Calculated properties

compound	symmetry	method	theoretical density [g/cm³]	decomposition energy (negative if stable) [meV/atom]	cohesive energy [eV per atom]	density of states at the Fermi energy [per eV per atom]
GaCr2Ge	I4/mcm, tetragonal	r2SCAN	6.69	128	3.37	0.46